Simulation summary

r2SCAN+rVV10 predicts that Ge$_{4}$Hf (space group No. 51) (non-spin-polarized) has a volume of 19.6 Å³ per atom.